Calculated properties

| Compound | Space group | Method | Remark | Formation energy [eV per atom] |
|---|---|---|---|---|
| MoN6Ti5 | C2/m, #12 | DFT (PBEsol) | - | -1.7 |
| AlMg | R-3m, #166 | PET-OMat-S (machine-learned potential) | - | 0.0 |
| ordered WSe1.25Te0.75 | P3m1, #156 | DFT (r2SCAN) | doubtful: it includes the strain energy of another functional's geometry | -0.3 |
| ordered W0.5Mo0.5Se2 | Pm, #6 | SevenNet-0+D3(BJ) (machine-learned potential) | - | -0.7 |
| CuPt-ordered InP0.5As0.5 | R3m, #160 | DFT (PBEsol) | - | -0.2 |
| AlB2N3 | Imm2, #44 | DFT (PBE) | - | -1.0 |
| GeNbSeTa | P1, #1 | WC | - | -0.4 |
| Br2Cs2GeI4Pb | I4/mmm, #139 | DFT (PBE) | doubtful: it includes the strain energy of another functional's geometry | -1.1 |